Calculated properties

| Formula | Symmetry | Method | Volume [Å^3/atom] |
|---|---|---|---|
| CaAgGe | P-62m, No. 189 | PBEsol | 20.7 |
| Ta4Al3C6 | P6_3/mmc, No. 194 | MACE-MPA-0 (machine-learned potential) | 11.2 |